Task: estimate the r2SCAN result for ZrTaV4 (space group Cm, #8).
Answer: cell volume per atom 15.7 Å³/atom

Task: estimate the r2SCAN result for AuCu2GeTe4 (space group I-42m) (+3% biaxial strain in the (001) plane).
Answer: lattice parameter a 6.240 Å, c 11.45 Å, theoretical density 6.755 g/cm3, mean nearest-neighbor separation 2.602 Å, minimum first-shell distance around Te 2.573 Å and longest Te bond length in the first coordination shell 2.727 Å

Task: estimate the HSE06+D3 result for carbon ditelluride (space group Pbcn, #60) (ε_biax = -2.4% in the (001) plane).
Answer: calculated band gap 1.36 eV

Q: What does OFR2 give for V2Mn (space group I4/mmm, #139)?
A: The density of states within about 0.2 eV of the Fermi energy is 0.480 states/eV per atom and the average vF is 5.007 10⁵ m/s.

Task: estimate the PET-OMat-S (machine-learned potential) result for AuNi2VS4 (space group P-42m, #111).
Answer: frequency of the lowest Γ-point optical mode (negative values denote imaginary frequencies) 43.31 cm^-1

Task: estimate the B1WC result for ordered CsSrP0.5As0.5 (space group P4mm, #99).
Answer: cell volume per atom 38.7 Å³/atom

Task: estimate the PBEsol result for MgHg5Te6 (space group R32, #155).
Answer: cell volume per atom 34.3 Å³/atom

Q: What does PBEsol give for akimotoite (magnesium metasilicate) (space group R-3, #148)?
A: The 50th-percentile optical transition energy is 12.82 eV.